First-principles data

## (2×1) Si(100) with H on every dimer atom, one each, etch step (*Si)2(*SiH)SiF + HF(g) → (*Si)2SiF2 + *SiH2 (HF breaking the Si-Si dimer bond), 1.18 nm² slab cell
transition-state theory on rev-vdW-DF2//r2SCAN+rVV10 results
remark: r2SCAN+rVV10 missed its lab check on barriers
log10 of the reaction rate per free site (s⁻¹) from the gas at 1 Torr and 25 °C: -14.1
log10 of the reaction rate per free site (s⁻¹) from the gas at 1 Torr and 250 °C: -6.7
log10 of the reaction rate per free site (s⁻¹) from the gas at 1 Torr and 600 °C: -2.6
base-10 logarithm of the forward rate constant in s⁻¹ at 25 °C, with the adsorbed state as the initial state: -9.7
base-10 logarithm of the forward rate constant in s⁻¹ at 250 °C, with the adsorbed state as the initial state: -0.2
base-10 logarithm of the forward rate constant in s⁻¹ at 600 °C, with the adsorbed state as the initial state: 4.9

## ZnEt2 adsorbed on bare monoclinic HfO2(-111), 0.76 intact molecules per nm²
rev-vdW-DF2//r2SCAN+rVV10 results
remark: not checked against measurements
energy of adsorption, negative when adsorption is favorable: -1.08 eV

## interstitial Na atom in OSG (SiCOH) with two methyl groups per three Si atoms, in charge state +1, mean value across supercells
PBEsol on r2SCAN geometries results
remark: not checked against measurements; the glass is a bond-switching model
Em for migration 10 Å away from the lowest-energy site: 0.79 eV

## Si dangling bond (backed by two Si and one O) with added H near the interface of HfO2/SiO2 on Si(001), in the silicon layer, 0.5 Å away from interface 4 with SiO2, bottom (001) face
HSE results
remark: one site in one model; a lower structure may be missing; this method missed its lab check
ΔE_pass (molecular H2 reference, EF at Si midgap, negative if exothermic): -1.37 eV

## interstitial oxygen in amorphous indium gallium oxide (In:Ga = 1:2), site hosting a peroxide anion at net defect charge 0, cation–O distances 1.95 Å (Ga) and 2.20 Å (In) for one atom, 2.02 Å (Ga) and 2.17 Å (In) for the other, electron chemical potential at the CBM, ½O2 reference state
r²SCAN results
remark: a learned potential made the glass; not checked against measurements, and a related check on crystals missed; a single hole may be bound too weakly; one site in one model
defect formation energy, q = -1: -0.66 eV

## the reaction MoO2(NH)* → MoO(NH)* + O* on Mo/N-terminated β-Mo2N(001)
harmonic transition-state theory on r2SCAN+rVV10//rev-vdW-DF2 results
remark: the same calculation in rev-vdW-DF2 missed its lab check on barriers; the saddle has no imaginary mode on a rigid slab
base-10 logarithm of the forward reaction rate constant in s⁻¹ at 200 °C: 3.1
base-10 logarithm of the forward reaction rate constant in s⁻¹ at 300 °C: 4.8
base-10 logarithm of the forward reaction rate constant in s⁻¹ at 400 °C: 6.1
log10 of the reverse reaction rate per site in s⁻¹ at unit coverages and 300 °C: 6.6

## wurtzite-type Al0.75Sc0.25N with lanthanum substituted on 8.33% of the cation sites, (0001) film, equibiaxial strain -2%, one SQS realization, cell contents Al32Sc12La4N48
r2SCAN+rVV10 results
remark: this method missed its lab check
kt²: 10.1 %

## gaseous InH2(vinyl)
PBE0-D3(BJ) results
In-H bond length (central atom to ligand): 1.725 angstrom
In-C bond length (central atom to ligand): 2.136 angstrom
IAO charge on the central In: 0.67 e
QTAIM atomic charge q(In) at the central atom: 1.16 e

## tetragonal (P42/nmc) HfO2 with uncompensated vacancies on 3.12% of the O sites, clamped to the polar phase's (111) plane at +2% biaxial strain, in its own lowest orientation, Hf32O62 cell
r2SCAN+rVV10 results
remark: the tetragonal cell is distorted, and is tetragonal only on average
ρ: 10.430 g cm⁻³
effective polar phonon frequency ω_eff: 224 1/cm

## gas-phase dissociative ionization e⁻ + SbH2(NEtMe) → SbH(NEtMe)⁺ + H + 2 e⁻
B2GP-PLYP-D3(BJ)//ωB97X-D3(BJ) results
remark: not checked against measurements
thermodynamic threshold energy at 0 K: 9.07 eV

## bare Ru(0001) versus methylated amorphous SiO2 (a model of SiOCH), with 2.8 Si-CH3 and 1.4 OH per nm², initial uptake of bis(ethylcyclopentadienyl)ruthenium after the inhibitor N,N-dimethylaniline (100 Pa; a full layer wherever it stays), precursor at 10 Pa
transition-state theory on optB88-vdW//r2SCAN+rVV10 (no better than guessing on published processes) results
remark: r2SCAN+rVV10 missed its lab check on sticking probabilities; first steps on ideal surfaces, not a film's selectivity; one patch of a glass that a learned potential made; the slab may have a lower form; this approach missed its lab check on selectivity; uptake on Ru(0001) is rough; uptake on SiOCH may be too high
lg of the substrate-to-substrate uptake rate ratio, Ru(0001) divided by SiOCH, T = 250 °C: 3.8
lg of the substrate-to-substrate uptake rate ratio, Ru(0001) divided by SiOCH, T = 350 °C: 2.3

## gaseous Si(NEt2)(OMe)3, name: (diethylamino)trimethoxysilane
ωB97M-V//ωB97X-D3(BJ) results
N(2p) character of the hole left by vertical ionisation: 69 %
C(2p) character of the hole left by vertical ionisation: 12 %
H(1s) character of the hole left by vertical ionisation: 8 %
O(2p) character of the hole left by vertical ionisation: 5 %
root-mean-square radius of the orbital emptied on vertical ionisation: 1.6 angstrom

## Ti(N(CH3)2)2Cp adsorbed on Si-terminated TiSi(210) (axes b < c < a)
rev-vdW-DF2 results
max. C-C bond length (adsorbate): 1.42 angstrom

## P21/c ZrO2 with 3.12% of the cations replaced by Mg, charge-balanced by O vacancies at 1.56% site concentration, on a (001) polar-phase template at -1% epitaxial strain, in its own energetically favored orientation, one Zr31MgO63 quasirandom configuration
r2SCAN+rVV10 results
effective coordination of Mg atoms: 5.7
average length of bonds to Mg: 2.102 angstrom
effective coordination of Zr atoms: 6.6
average length of bonds to Zr: 2.128 angstrom
effective coordination of O atoms: 3.4
average length of bonds to O: 2.128 angstrom

## a-InGaZnO (In:Ga:Zn = 4:2:3), Ga atom (bonded to 4 O at 1.81 to 1.87 Å) (the higher in coupling of 2 such), melt-quench model no. 1, without defects
HSE06 on r2SCAN geometries results
remark: such values missed their lab check; a learned potential made the glass
⁷¹Ga C_Q: 13.5 MHz

## the reaction cyclo[CH2CH2CH2CHCH]* → cyclo[CH2CH2CHCHCH]* + H* on Si-terminated Mo5Si3(110)
harmonic transition-state theory on optB88-vdW//rev-vdW-DF2 results
remark: the same calculation in rev-vdW-DF2 missed its lab check on barriers
base-10 logarithm of the forward reaction rate constant in s⁻¹ at 200 °C: 3.8
base-10 logarithm of the forward reaction rate constant in s⁻¹ at 300 °C: 5.4
base-10 logarithm of the forward reaction rate constant in s⁻¹ at 400 °C: 6.5
log10 of the reverse reaction rate per site in s⁻¹ at unit coverages and 300 °C: 7.7
log10 of the reactive sticking coefficient at 300 °C: -0.2